Simulation summary

Task: estimate the hybrid DFT (HSE06) result for monoclinic Na$_8$SrZnW$_2$N$_8$ (space group C2, #5).
Answer: ΔH$_f$ -0.37 eV atom⁻¹